According to r2SCAN meta-GGA, Ca on Hf's site next to La on Hf's site in monoclinic HfO2 (P21/c) (remark: the host may rearrange around Ca_Hf–La_Hf(-1); the host may rearrange around Ca_Hf(0)) has a binding energy (positive if they attract) (Ca_Hf(0) + La_Hf(-1) → Ca_Hf–La_Hf(-1)) of 0.89 eV.